Calculated properties

Task: estimate the DFT (r2SCAN) result for Mg2HfB6 (Cmmm).
Answer: magnetization M 0.00 μB per atom

Q: What does DFT (r2SCAN) give for the hafnium molybdenum sulfide HfMo6S8 (P-1, No. 2)?
A: The magnetization M is 0.00 μB per atom.

Q: What does rev-vdW-DF2 give for MoSiP3 (P-3m1, No. 164)?
A: The magnetization M is 0.00 μB per atom.

Task: estimate the r2SCAN+U result for the calcium vanadium oxide CaV2O4 (P2_1, No. 4).
Answer: shear modulus 59 GPa and Young's modulus E 152 GPa

Task: estimate the Boltzmann equation in PET-MAD, on a structure that the potential relaxed and DFT didn't result for PbLa2GeMo2O12 (C2/c, No. 15) (temperature: 300).
Answer: coherence (tunnelling) conductivity normalised to total κL at 300 K (BTE, MLIP force constants) 52.26 %, 4ph share of the total scattering rate of heat-carrying phonons at 300 K (phonon BTE with an ML potential) 14.8 %, phonon mean free path at which the normalized cumulative κL reaches 0.5 (BTE with an MLFF, T = 300 K) 1.7 nm, κL along a at 300 K (MLIP, BTE) 1.02 W/(m K), MLIP-based phonon thermal conductivity in the b direction at 300 K from Boltzmann transport theory 0.94 W/(m K) and c-axis lattice thermal conductivity at 300 K from the Boltzmann transport equation with a machine-learned potential 1.06 W/(m K)

Task: estimate the r2SCAN+U result for Ni3Au6O14 (P1).
Answer: atomic volume 15.9 Å3/atom

Q: What does DFT (PBEsol) give for Ti3MoC4 (R-3m)?
A: The ρ(300 K) is 45.9 μΩ-cm.

Task: estimate the r2SCANh result for the mercury titanium molybdenum oxide HgTiMoO6 (Pbcn, No. 60).
Answer: electronic contribution to the dielectric constant 5.71, minimum optical phonon frequency at q = 0 19 cm⁻¹ and ω_max(Γ) with LO–TO splitting 892 cm⁻¹

Task: estimate the DFT (r2SCAN) result for Th2KSi6N11 (P4bm, No. 100).
Answer: magnetization M 0.00 μB per atom

Q: What does HSE06 with spin-orbit coupling give for GeAsSe (P-3m1)?
A: The HSE06 direct–fundamental gap difference including SOC is 0.11 eV and the HSE06 energy gap without minus with spin-orbit interaction is -0.05 eV.

Task: estimate the r2SCAN+U result for the lead vanadium oxide PbVO3 (I4/m, No. 87).
Answer: maximum local magnetic moment 0.71 Bohr magnetons, magnetic polarization J 0.00 T and energy by which FM order is favored over the best competing order -15 meV per magnetic atom

Q: What does r2SCAN+rVV10 give for CaHfF6 (Fm-3m)?
A: The atomic volume is 19.1 Å3/atom.

Q: What does DFT (r2SCAN) give for intermetallic BaSrHgSn (P4/nmm, No. 129)?
A: The magnetization M is 0.00 μB per atom.

Task: estimate the DFT (r2SCAN) result for Rh5Al3Mn2Be2Se16 (P2/m, No. 10).
Answer: blueshift of the highest-frequency Raman-active mode under 1% linear compression 28.3 cm⁻¹

Task: estimate the hybrid DFT (HSE06) result for ScHO (Pnma, No. 62).
Answer: κph(300 K) along a from HSE06 Boltzmann transport calculations 9.87 W/(m K), phononic thermal conductivity κph parallel to the crystallographic b axis at 300 K from the BTE at the HSE06 level 9.53 W/(m K), HSE06 lattice thermal conductivity κ_lat in the c direction at 300 K from the phonon Boltzmann equation 8.57 W/(m K), phonon MFP at 50% of cumulative κL at 300 K from the HSE06 Boltzmann transport equation 42.0 nm, mean phonon thermal conductivity κph at 300 K for isotopically pure material (Boltzmann transport, HSE06) 9.33 W/(m K) and four-phonon scattering fraction for heat-carrying phonons at 300 K (BTE, HSE06) 14.7 %

Q: What does r2SCAN, from the Fermi surface give for intermetallic MgAu4Zn3 (P4/mmm, No. 123)?
A: The ⟨ωp⟩ is 8.63 eV.

Q: What does r2SCAN+rVV10 give for the (011) surface of potassium zinc gallium arsenide KZnGaAs2 (Pnma, No. 62)?
A: The surface energy is 0.62 J/m2.

Task: estimate the HSEsol result for Cd5MgSi6P12 (Pc, No. 7).
Answer: computed band-gap energy 2.29 eV

Q: What does hybrid DFT (HSE06) give for the beryllium tin nitride BeSnN2 (I-42d, No. 122)?
A: The computed Eg^dir is 2.47 eV and the computed energy gap including spin-orbit interaction is 2.46 eV.

Q: What does r2SCAN+rVV10 give for the (103) surface of ZnB2Se4 (I-42m, No. 121)?
A: The surface energy is 0.40 J/m2.

Task: estimate the r2SCAN+rVV10 result for the rhodium tantalum oxide RhTa13O34 (P1, No. 1).
Answer: atomic volume 11.7 Å3/atom

Task: estimate the DFT (r2SCAN) result for the manganese iron germanide Mn3Fe3Ge2 (P-6m2, No. 187).
Answer: ΔEf -0.03 eV/atom

Task: estimate the DFT (r2SCAN) result for Th2CN (R-3m, No. 166).
Answer: compression modulus 170 GPa

Task: estimate the r2SCAN+U result for the titanium niobium oxide Ti2NbO6 (C2/m, No. 12).
Answer: ΔEf -3.15 eV/atom